HSE06 run on AuTa (space group #123) finished: density of states within about 0.2 eV of the Fermi energy = 0.516 states/eV per atom, Fermi-surface average of v_F = 7.715 10⁵ m/s
vdW-DF2 run on SnGe₂ (space group #8), Si_Sn center (next to 1 Ge and 3 Sn), 1 out of 12 (remark: doubtful: the average over energy may be far from the value at the Fermi level itself, and can even change the other way) finished: density of states within about 0.4 eV of the Fermi energy = 0.087 states/eV per atom
HSEsol run on AuLaSrGe (space group #216), Nᵢ× center, supercell of 32 atoms finished: density of states within about 0.4 eV of the Fermi energy = 0.204 states/eV per atom
PBEsol run on PdNiSn2 (space group P-3m1), (10-10) surface, 6.9 Å film finished: surface energy = 1.16 J m-2
PBEsol run on Co3Zn (space group R-3m), (10-10) surface, 5.8 Å film finished: density of states within about 0.2 eV of the Fermi energy = 1.069 states/eV per atom, spin polarization near the Fermi level = -61.39 %, max. atomic spin moment m_s = 1.817 Bohr magnetons
r²SCAN run on GaCsP(100) (space group #71), slab thickness = 5.8 Å (remark: doubtful: the run may have ended in a false, metastable or unconverged electronic or spin state) finished: density of states within about 0.2 eV of the Fermi energy = 0.825 states/eV per atom
r²SCAN run on SnAgLu, slab model of the (101̄0) surface, around 8 angstroms thick, outermost silver swapped out for gold finished: density of states within about 0.2 eV of the Fermi energy = 0.611 states/eV per atom
PBEsol run on ZnAgAu₂, slab model of the (110) surface, around 10 angstroms thick, outermost silver swapped out for cadmium (remark: doubtful) finished: density of states within about 0.2 eV of the Fermi energy = 0.329 states/eV per atom
r²SCAN run on PdRh₇ (space group #225) finished: a-axis lattice constant = 7.637 Å
LDA run on Cu2ZnBr4 (space group I-42m), (101) surface, 10.0 Å film (remark: doubtful: it includes the strain energy of another functional's geometry) finished: surface energy = 0.24 J m-2
r2SCAN+rVV10 run on Ti2VC3 (space group I4/mmm), N substituting for C (next to 5 Ti and 1 V), 6.67% N finished: density of states within about 0.4 eV of the Fermi energy = 0.362 states/eV per atom
rev-vdW-DF2 run on ZrSe2 (space group P63mc) finished: V/N = 25.6 A^3/atom
SCAN+rVV10 run on Y₂Se₂Te(100) (space group #71), slab thickness = 8.4 Å finished: ionization potential (IP) = 4.82 eV
r²SCAN run on Ag₂Mg₄Ca (space group #136), Nᵢ× center, 28-site supercell, all Δμ = 0 relative to the elemental phases finished: E_form = -0.53 eV
TPSS run on IrSb2 (space group P21/c), (010) surface, 6.6 Å film (remark: doubtful: it includes the strain energy of another functional's geometry) finished: surface energy = 1.07 J m-2
r2SCAN+SOC run on La2SeSTe4, sheet (remark: doubtful) finished: work function Φ = 4.93 eV